Q: What does MACE-MPA-0 (machine-learned potential) give for Ag2ZnAlTe4 (C2, No. 5)?
A: The volume is 31.8 Å³ per atom.

Q: What does DFT-PBEsol give for Mn3Fe6CoNi5 (Cm) (remark: doubtful)?
A: The volume is 10.3 Å³ per atom.

Q: What does r²SCAN-L give for Mg6BiSbN (F-43m, No. 216)?
A: The volume is 19.6 Å³ per atom.

Task: estimate the DFT-r2SCAN result for LaIrGe2Si (I4mm, No. 107).
Answer: volume 19.4 Å³ per atom

Q: What does DFT-r2SCAN give for Rh4CuAg4 (Imm2, No. 44)?
A: The volume is 15.0 Å³ per atom.

Task: estimate the MS2 result for Sr2SiGeS6 (Fm-3m, No. 225).
Answer: volume 21.1 Å³ per atom

Task: estimate the DFT (LDA) result for Cu3Au2Sn (C2).
Answer: volume 14.6 Å³ per atom

Task: estimate the DFT-PBEsol result for Ca2AuGa (P4/mmm, No. 123).
Answer: volume 23.2 Å³ per atom